DFT results

When Tc on In's site in zinc-blende InP (space group F-43m) (in its lowest form at each charge) is calculated with DD-r²SCAN, the Ω$_{rel}$ for q = +2 with E$_F$ at the valence-band maximum is -7.3 Å³, the relaxation volume in charge state +2 with the Fermi level at the conduction band minimum is 20.7 Å³, the biaxial strain coefficient of the formation energy ((001) plane, tensile strain positive) in charge state +2, Fermi energy at the valence-band maximum is 30 meV/% and the strain derivative of the defect formation energy under uniaxial tension along [110], charge state +2, Fermi level at the VBM is 15 meV/%.
We ran r²SCAN on a Ga atom (bonded to 5 O; 2.21 Å from the defect) at an O vacancy holding one H (charge +1; as H on metal; the missing O was bonded to 3 Ga; nearest metals Ga at 1.7 Å, Ga at 2.1 Å, Ga at 2.2 Å, Ga at 3.4 Å and Ga at 3.6 Å) in amorphous In-Ga-O with In:Ga = 1:5 (remark: not checked against measurements; a learned potential made the glass; the structure isn't a minimum in HSE06; without the cell's charged background, about 0.2 eV higher per unit of positive charge; with the core hole its sign may differ) and found that its ΔE$_B$(Ga 1s, initial state) with respect to the pristine-film Ga average is 0.43 eV and its initial-state Ga 1s core-level shift (CLS) from the same atom's binding energy in the pristine structure is 0.25 eV.
When the vacancy–gallium complex ($\mathrm{V_{Zn}}$–$\mathrm{Ga_{Zn}}$) in zinc-blende ZnS (in the lowest-lying minimum on its diffusion path) is calculated with GGA-PBEsol (remark: not checked against measurements), the lowest principal value of the elastic dipole tensor for q = -1, E$_F$ = E$_{VBM}$ (positive = expansive) is -5.2 eV, the median eigenvalue of P$_{ij}$ for q = -1 and E$_F$ = E$_v$ (positive = lattice expansion) is -5.1 eV and the elastic dipole tensor, max. principal value (q = -1, E$_F$ at VBM, > 0 for expansion) is -4.7 eV.
When the vacancy–gallium complex ($\mathrm{V_{Y}}$–$\mathrm{Ga_{Y}}$) in bixbyite yttrium(III) oxide (in the lowest-lying minimum on its diffusion path) is calculated with r²SCAN (remark: a rival form or path lies close; not checked against measurements), the lowest principal value of the elastic dipole tensor for q = -3, E$_F$ = E$_{VBM}$ (positive = expansive) is -3.4 eV, the median eigenvalue of P$_{ij}$ for q = -3 and E$_F$ = E$_v$ (positive = lattice expansion) is 5.9 eV and the elastic dipole tensor, max. principal value (q = -3, E$_F$ at VBM, > 0 for expansion) is 16.5 eV.
When the reaction Ta(NH2)(Cp)* → Ta(NH2)* + (Cp)* on N-terminated ε-TaN(10-11) is calculated with optB88-vdW//rev-vdW-DF2 (remark: the same calculation in rev-vdW-DF2 missed its lab check; the saddle has no imaginary mode on a rigid slab; the surface itself rearranges), the E$_a$ from the adsorbed reactant is 2.24 eV.
When the ligand-exchange pathway from RuOF$_4$ + Zn(C$_2$H$_5$)$_2$ to RuO(C$_2$H$_5$)F$_3$ + Zn(C$_2$H$_5$)F in the gas phase is calculated with ωB97X-D3(BJ), the S(products) − S(reactants) at 298 K and 1 bar is -0.1 J/(mol K) and the ΔZPE_rxn is 3.1 kJ mol⁻¹.
When the removal of one surface atom as AgBr(g) on silver (111) surface, bare before adsorption, with 10.4 × 10¹⁴ Br atoms/cm² adsorbed (0.86 nm² supercell) is calculated with RPBE//r²SCAN+rVV10 (remark: not checked against measurements; a rebuilt layer, which a real surface needn't reach; an upper bound), the E$_{rem}$, lowest value among the sites found, any ligands sourced from the surface is 0.95 eV.
We ran GGA-PBEsol on Ag diffusion along the Cu(111)/N-terminated TiN(111) coincidence interface (4:3 surface unit cells, twist angle 30°, in-plane strain in TiN of -2.4% and -2.4%) (remark: the same calculation in r2SCAN missed its lab check; an idealized interface) and found that its migration energy of the substitutional silver–copper vacancy complex along [-101] is 0.98 eV and its migration energy of the substitutional silver–copper vacancy complex along [1-21] is 0.98 eV.
We ran GGA-PBEsol on La/Nb co-substituted Pca2₁ HfO$_2$ (La on 6.25% of cation sites, Nb on 6.25% of cation sites) ((001)-oriented film at +2% epitaxial strain, biaxial, one Hf$_{28}$La$_2$Nb$_2$O$_{64}$ special quasirandom structure, uniform switching through the Pbcm phase, oxygen ions passing through the cation planes) (remark: the same calculation in r2SCAN+rVV10 missed its lab check; real films switch at far lower fields) and found that its forward intrinsic coercive field (maximum-slope estimate from the switching path) is 16.7 MV/cm and its intrinsic E$_c$ from the steepest slope of the path (backward) is 16.4 MV/cm.
We ran optB88-vdW//rev-vdW-DF2 on the reaction HCOOH* → HCO* + OH* on Ru(0001) precovered with 1.3 hfac per nm² (1.59 nm² cell, hfac: hexafluoroacetylacetonate) (remark: the same calculation in rev-vdW-DF2 missed its lab check on clean surfaces' barriers; the clean surface's cell may differ in width) and found that its change in apparent activation energy relative to the clean surface, both measured from the gas phase is -0.17 eV.
When a Cl atom (in AlCl2; bonded to Al; one of 2 alike) of reacted AlMeCl2 (split into AlCl3 (with Cl from the slab, with no bond to the surface) and CH3 (on Si)) on (2×1)-reconstructed Si(100) surface with each dimer atom capped by one Cl (at a coverage of 0.85/nm²) is calculated with HSE06 ΔSCF on r²SCAN+rVV10 geometries (remark: not checked against measurements; other products may be lower), the core-level Cl 2p3/2 binding-energy shift (relative to Cl bonded to Al in gaseous AlMeCl2) is -0.92 eV.
We ran r²SCAN-D4//ωB97X-D3(BJ) on the gas-phase dissociative electron attachment e⁻ + Ni(OH)(iPr-amd) → Ni(OH)⁻ + iPr-amd (iPr-amd: N,N'-diisopropylacetamidinato) (remark: not checked against measurements; a ground state's spin is unsure) and found that its reaction threshold energy from thermochemistry at 0 K is 2.71 eV.
When a Zn atom (bonded to 4 O; 3.94 Å from the defect) at an O vacancy (charge +2; the missing O was bonded to 3 In and 1 Zn; nearest metals In at 2.2 Å, In at 2.4 Å, Zn at 2.7 Å, In at 2.7 Å and Zn at 2.9 Å) in In-Ga-Zn oxide (amorphous, 3:1:1 metal atomic ratio) is calculated with HSE06 on r²SCAN geometries (remark: such values missed their lab check; a learned potential made the glass), the C_Q(⁶⁷Zn) is 14.9 MHz.
We ran rev-vdW-DF2//r²SCAN+rVV10 on the removal of one surface atom as CF4(g) on diamond(111), with one H on each top C atom, after replacing 18.3 H per nm² by F (0.88 nm² supercell) (remark: not checked against measurements; an upper bound; its electronic state is in doubt) and found that its E$_{rem}$, lowest value among the sites found, any ligands sourced from the surface is 6.56 eV.
We ran HSE06 on the oxygen–gallium complex ($\mathrm{O_{i}}$–$\mathrm{Ga_{Al}}$) in α-aluminium oxide (space group R-3c, no. 167) (global-minimum configuration found for each charge state) (remark: not checked against measurements) and found that its hydrostatic strain-induced shift in formation energy for charge state q = -2 at ΔV/V = -1.5%, with E$_F$ at the valence band maximum is 337 meV, its hydrostatic strain-induced shift in formation energy for charge state q = -2 at ΔV/V = +1.5%, with E$_F$ at the valence band maximum is -335 meV, its change in defect formation energy at -2% biaxial strain in the (001) plane for charge state -2, with the Fermi level at the VBM is 733 meV, its change in defect formation energy at +2% biaxial strain in the (001) plane for charge state -2, with the Fermi level at the VBM is -1159 meV, its formation enthalpy change of the defect in charge state -2 with uniaxial loading along [100] to -1% strain, preferred orientation, Fermi energy at the valence-band edge is 108 meV and its formation enthalpy change of the defect in charge state -2 with uniaxial loading along [100] to +1% strain, preferred orientation, Fermi energy at the valence-band edge is -222 meV.
When the reaction Sn* + 4 F* + 3 H(Me2amd)(g) → Sn vacancy + SnF(Me2amd)3(g) + 3 HF(g) (Me2amd = N,N'-dimethylacetamidinate) at a top Sn atom (originally bonded to 5 O and 1 F) on rutile SnO$_2$(110) fluorinated to a coverage of 9.3 F atoms/nm² (1.29 nm² supercell) is calculated with HSE06-D3(BJ)//r²SCAN+rVV10 (remark: r2SCAN+rVV10 missed its lab check on which materials etch; sensitive to the slab's thickness), the net reaction energy per atom removed is 5.56 eV.
We ran PBEsol on r²SCAN+rVV10 geometries on a ferroelectric Pca2_1 HfO$_2$(111) film sandwiched between Ru(0001) electrodes under short-circuit conditions (6 cation planes thick, hcp Ru strained to fit the film, abrupt single-domain model, polarization counted from cubic fluorite, with 1/2 H added for each outermost cation at its top interface, polarized toward the top interface) (remark: not checked against measurements) and found that its change in the top electron barrier on going from the stoichiometric to the off-stoichiometric interface is -0.08 eV.
We ran RPBE//rev-vdW-DF2 on Mo(C$_6$H$_6$)$_2$ on Mo(321) with 10.8 preadsorbed NH per nm² (supercell area of 1.67 nm²) (remark: the same calculation in rev-vdW-DF2 missed its lab check on clean surfaces; an adsorbed state may be short-lived; it may split as it lands) and found that its adsorption energy E$_{ads}$ (negative = bound) is 0.35 eV.
When an O atom (of a hydroxyl; neighbours Ga at 1.86 Å (which has 4 O), Ga at 1.95 Å (5 O); H at 1.009 Å; 1.01 Å from the defect) at interstitial H (charge +1; as a hydroxyl; nearest metals Ga at 2.4 Å, Ga at 2.4 Å, Ga at 2.6 Å, Ga at 2.7 Å and Ga at 3.4 Å) in amorphous form of Ga$_2$O$_3$ (spectral broadening 1 eV, measured ZnO peak used as the energy calibration standard) is calculated with LAK with a full core hole on r²SCAN geometries (remark: not checked against measurements; a learned potential made the glass), the cross section at the 1st of 4 maxima in the O K-edge NEXAFS spectrum is 1.22 Mb, the maximum cross-section σ$_{max}$ of O K-edge absorption peak 2 of 4 is 1.29 Mb, the absolute height of the 3rd of 4 oxygen K-edge absorption peaks is 0.67 Mb and the maximum cross-section of the 4th of 4 peaks in the O K-edge absorption spectrum is 0.35 Mb.
We ran DD-PBE0 on HSE06 geometries on the sulfur–magnesium complex ($\mathrm{S_{O}}$–$\mathrm{Mg_{Si}}$) in alpha-quartz silicon dioxide (space group P3$_2$21, no. 154) (charge -1, spin 1/2, about C1 symmetry, nucleus: S with 1 Si at 2.08 Å and 1 Mg at 2.53 Å, part of the defect and with the most spin) (remark: the sign means little, as η is near 1) and found that its e²Qq/h of ³³S is -40.1 MHz.
We ran HISS on an O vacancy with added F near the interface of Al2O3 on cation-terminated In0.5Ga0.5As(001) (0.1 Å into the In0.5Ga0.5As from interface 1, the upper cation-terminated (001) face of In0.5Ga0.5As against Al2O3) (remark: one site in one model; includes a wider rearrangement of the stack; not checked against measurements) and found that its binding energy of F relative to a free F atom (positive if bound), charge state +1 before and after binding is 5.48 eV, its binding energy of F relative to a free F atom (positive if bound), charge state 0 before and after binding is 3.78 eV, its binding energy of F relative to a free F atom (positive if bound), charge state -1 before and after binding is 5.94 eV, its E$_{bind}$(F) (relative to the isolated atom, ε$_F$ at the VBM of In$_{0.5}$Ga$_{0.5}$As, positive if exothermic) is 5.21 eV, its binding energy with respect to free atomic fluorine for a mid-gap Fermi level in In$_{0.5}$Ga$_{0.5}$As (positive means favourable) is 4.79 eV and its energy gain on capture of a neutral F atom from vacuum (Fermi level at the In$_{0.5}$Ga$_{0.5}$As conduction-band minimum, positive if exothermic) is 4.37 eV.
When a hydroxyl's O at interstitial H (charge +1) in amorphous In-Zn-O with In:Zn = 2:1 is calculated with r²SCAN (remark: such values missed their lab check; a learned potential made the glass; some sites aren't minima in HSE06; some sites include a lasting rearrangement of the glass), the mean magnitude of the ¹⁷O quadrupolar coupling constant C_Q over 32 sites is 5.23 MHz, the ¹⁷O NMR quadrupolar coupling magnitude abs(C_Q), lowest of 32 sites is 3.03 MHz, the highest absolute value of C_Q(¹⁷O) across 32 sites is 7.23 MHz, the 1σ spread in the magnitude of C_Q(¹⁷O) across 32 sites is 0.95 MHz, the average absolute quadrupolar coupling constant C_Q of O-17, 5 sites bonded to 2 In is 5.21 MHz and the ¹⁷O C_Q magnitude (mean of the 10 sites with 2 In and 1 Zn neighbors) is 4.90 MHz.
We ran HSE06 on interstitial C near the interface of SiO2 on 4H-SiC(1-100) (1.0 Å into the amorphous SiO2 from interface 2, bonded to 1 C + 3 Si at charge +2, bonded to 1 C + 2 Si at charge -2) (remark: one site in one model; this method missed its lab check) and found that its C-13 Fermi contact hyperfine constant A$_{iso}$ of the most spin-polarized atom, charge state +1 is 452.4 MHz.
We ran ωB97M-V//ωB97X-D3(BJ) on the gas-phase dissociative ionization e⁻ + SbH2(NEt2) → SbH(NEt2)⁺ + H + 2 e⁻ (remark: not checked against measurements) and found that its reaction threshold energy from thermochemistry at 0 K is 9.23 eV.
When the reaction Al(CH3CH(CH2)CH3)Cl* → AlCl* + CH3CH(CH2)CH3* on Al/Ru-terminated RuAl(110) is calculated with harmonic transition-state theory on r²SCAN+rVV10//rev-vdW-DF2 (remark: the same calculation in rev-vdW-DF2 missed its lab check on barriers; the slab's lower magnetic state isn't used), the log10 of the forward rate coefficient in s⁻¹ at 200 °C is 9.9, the log10 of the forward rate coefficient in s⁻¹ at 300 °C is 10.3, the log10 of the forward rate coefficient in s⁻¹ at 400 °C is 10.6 and the common logarithm of the rate constant of the back reaction in s⁻¹ per site, at 300 °C and unit coverages is 7.9.
When an O atom (bonded to 2 In and 2 Zn; 3.03 Å from the defect) at an O vacancy (charge 0; the missing O was bonded to 4 Zn; nearest metals Zn at 1.6 Å, Zn at 1.6 Å, Zn at 1.7 Å, Zn at 2.1 Å and Ga at 3.5 Å) in In-Ga-Zn oxide (amorphous, 5:1:6 metal atomic ratio) is calculated with HSE06 on r²SCAN geometries (remark: such values missed their lab check; a learned potential made the glass; the sign means little, as η is near 1), the nuclear quadrupole coupling constant C_Q of ¹⁷O is 1.43 MHz.
When FE Hf$_{0.5}$Zr$_{0.5}$O$_2$(001) (Pca2_1) between (001)-oriented nickel plates with no voltage across them (idealized single-domain stack with sharp interfaces, ordered alloy film of 10 cation planes, its in-plane lattice imposed on cubic close-packed Ni, polarization taken as the change from cubic fluorite) is calculated with RPBE on r²SCAN+rVV10 geometries (remark: the same calculation in HSE06 missed its lab check), the Schottky barrier for electrons Φ$_{Bn}$ (P away from the contact) is 1.76 eV, the conduction-band offset from the electrode Fermi level (P toward the interface) is 2.23 eV, the Schottky barrier for holes Φ$_{Bp}$ (P away from the contact) is 2.38 eV and the hole barrier height for polarization directed toward the interface is 1.91 eV.
We ran r²SCAN on r²SCAN+rVV10 geometries on an O atom (bonded to C and Si, and to Zr of the surface) of intact adsorbed SiMe3(OMe) on clean monoclinic ZrO$_2$(-111) surface (at a coverage of 0.75/nm²) (remark: at best metastable, as a reacted form is lower) and found that its net Bader charge of the oxygen atom in the ground state is -1.39 e, its q$_{Bader}$(O) with the core hole (hole charge included) is -0.81 e and its core-hole-induced increase in the adsorbate's Bader electron count (overestimates CT) is 0.12.
We ran ωB97M-V/SMD//B3LYP-D4 on the first saddle point for Hf-N bond cleavage in HfF$_3$-NHHf(OH)$_3$, a cluster model of an oxidised hafnium nitride surface, by HF in water (3 further explicit waters, etchant at 1 mol/L, a path on which the metal first binds the new group; at this point: Hf-F forms) and found that its Wiberg bond index (WBI) for the Hf-N bond to the departing group is 0.45, its IAO-derived charge of the hafnium center is 1.88 e, its charge of the departing N atom in the intrinsic atomic orbital basis is -0.98 e and its Hf-F Wiberg bond order (forming bond) is 0.07.
When a surface Al atom (bonded to 9 Al, and to Hf of the adsorbate; 0.1 Å above the adsorbate-free surface's top heavy atom; one of 2 alike) beside intact adsorbed Hf(NEtMe)4 on bare Al(111) (coverage 0.69 per nm²) is calculated with r²SCAN ΔSCF on r²SCAN+rVV10 geometries (remark: its lab check passed, but had no case like this), the Al 2p3/2 core-level binding energy relative to E$_F$ (calibrated against one experimental peak) is 72.46 eV, the ΔBE(Al 2p3/2) vs. the substrate peak is -0.19 eV, the initial-state contribution to the Al 2p3/2 core-level shift relative to the substrate peak is -0.14 eV and the Al 2p3/2 final-state shift vs. the substrate line is -0.05 eV.
When the homogeneous gas-phase protolytic reaction between SiI$_2$(OCH$_3$)$_2$ and HI producing SiI$_3$OCH$_3$ and CH$_3$OH is calculated with transition-state theory with Eckart tunneling on r²SCAN-D4//ωB97X-D3(BJ) (remark: the same calculation in ωB97M-V missed its lab check on rates), the log₁₀ of the rate coefficient in cm³ molecule⁻¹ s⁻¹ at 100 °C in the high-pressure limit is -26.1, the log₁₀ of the rate coefficient in cm³ molecule⁻¹ s⁻¹ at 200 °C in the high-pressure limit is -23.6, the log₁₀ of the rate coefficient in cm³ molecule⁻¹ s⁻¹ at 300 °C in the high-pressure limit is -21.9 and the log₁₀ of the rate coefficient in cm³ molecule⁻¹ s⁻¹ at 400 °C in the high-pressure limit is -20.7.
When the band of the Si-O stretch of O bonded to Hf and Si (mixed with the Hf-O stretch of O bonded to Hf and Si; one mode per cell) at the reacting site after the step O-H* + HfCl4 → O-HfCl3* + HCl on Si$_{0.5}$Ge$_{0.5}$(100), with OH on each dimer's Si and H on its Ge, on alternate sides of the row (1.2 nm² surface cell) is calculated with GGA-PBEsol (remark: not checked against measurements; one random arrangement of the alloy; the product may have lower forms), the integrated IR absorption intensity per cell, polarised along the surface normal is 270 km/mol.